## α-SnO in P4/nmm, K–vacancy defect pair (K_Sn–V_O), charge +1, atom: Sn with 4 O at 2.14 to 2.50 Å, 4.4 Å from the defect
HSE06 ΔSCF on r²SCAN geometries results
remark: such values missed their lab check, which had only other elements
Sn 3d core-level shift relative to the perfect crystal: 0.26 eV

## GaAs, As–Sn defect pair (As_Ga–Sn_Ga), charge +1, atom: Sn with 4 As at 2.57 to 2.61 Å, part of the defect
HSE06 ΔSCF on r²SCAN geometries results
remark: such values missed their lab check, which had only other elements; one k-point can split like atoms by about 0.3 eV
Sn 3d core-level shift with respect to Sn_Ga in the +1 charge state: -0.21 eV